## clean Ir(111) surface, surface Ir atom (bonded to 9 Ir, and to Si of the adsorbate; level with the adsorbate-free surface's top heavy atom; one of 2 alike) beside the adsorbed product of the step SiH2Cl* → SiH2* + Cl* (earlier: SiH2Cl2 dissociates at its bond to Cl), coverage = 0.98/nm2
r²SCAN on r²SCAN+rVV10 geometries results
remark: one H had left the Si atom beforehand, which the equation doesn't show; the product may have lower forms
initial-state Bader charge of Ir (no core hole): -0.48 e
final-state Bader charge of Ir, including the core-hole charge: -0.58 e
full span of initial-state Ir 4f7/2 XPS shifts within the set of like atoms (highest − lowest): 0.07 eV